DFT results

r2SCAN meta-GGA gives TlBS₃ [P2₁/c, No. 14] an electrons per atom (filled shells, Tl 6s) of 1.9, a band centre from the valence band top (filled shells, Tl 6s) of -4.55 eV, an electrons per atom (filled shells, Tl 6p) of 0.8, an electrons per atom (filled shells, B 2p) of 2.3, an electrons per atom (filled shells, S 3p) of 4.3 and a band centre from the valence band top (filled shells, S 3p) of -3.38 eV.

r2SCAN+rVV10 predicts that C₉H₁₀ClN₃O₅Ru [P1̄, No. 2] has a hole mass (along b) of 3.6 m_e.